First-principles data

Within r2SCAN meta-GGA, a Ga atom (bonded to 5 O; 2.99 Å from the defect) at interstitial H (charge +1; as a hydroxyl; nearest metals In at 2.4 Å, Zn at 2.5 Å, Zn at 2.6 Å, In at 2.6 Å and Ga at 2.7 Å) in non-crystalline InGaZnO4 (remark: such values missed their lab check; a learned potential made the glass) is found to have a ⁷¹Ga C_Q of -18.1 MHz and a quadrupolar asymmetry parameter ηQ of 0.28.